Simulation summary

With r²SCAN, we obtain for ZrPtGa (P-62m) a ρ_calc of 11.20 g cm⁻³, an energy above the lowest-energy combination of other phases of 9 meV/atom, a crystal binding energy relative to isolated atoms of 5.81 eV atom⁻¹ and a total DOS at the Fermi energy of 0.21 per eV per atom.
Calculations on Ac2O2Te (I4/mmm) with r²SCAN yield a volume per atom of 24.7 Å³/atom.
Calculations on ZrO2: monoclinic ZrO2 with 1 N, 1 Ti and 1 H added, and 1 Zr removed, in charge state −2, structure ea1702 with PBEsol yield an energy referenced to the starting point of -2.24 eV.
Calculations on W3B (Cmcm) (no spin) with r²SCAN yield a formation energy of -0.18 eV atom⁻¹.
Calculations on the (101) surface of SrS2 (I4/mcm) with r2SCAN+rVV10 yield a surface formation energy of 0.75 J/m2.
Calculations on 2H-PbI2 with r2SCAN+rVV10 yield a ρ_calc of 6.03 g cm⁻³, an energy above the lowest-energy combination of other phases of -732 meV/atom and a crystal binding energy relative to isolated atoms of 2.74 eV atom⁻¹. Experimentally, PbI2 (P-3m1) has a density of 6.16 g/cm³ (2H) and a cohesive energy of 1.97 eV per atom.
Calculations on BaCaSiSeS3 (Pnma) with r2SCAN+U ΔSCF yield a Eu(II) luminescence Stokes shift of 0.39 eV.
Calculations on CaLa3 (Pm-3m) with GGA-PBE yield a volume per atom of 37.9 Å³/atom.
With r2SCAN, against HSE06's band edges, we obtain for a Na-for-Ca substitution in rocksalt CaS (Fm-3m) an acceptor charge transition level referenced to the VBM of 0.39 eV and a depth ΔE of the deepest defect level from the closer of Ec and Ev of 0.39 eV.
Calculations on RbLaBe4N4 (P4/nbm) with r²SCAN yield a volume per atom of 13.2 Å³/atom.
With r²SCAN, we obtain for the (0001) facet of NaBi2Te4 (R-3m) a work function of 5.69 eV.
Calculations on Ca3PBr3 (Pm-3m) with r²SCAN yield a net magnetic moment μ of 0.00 μB/atom.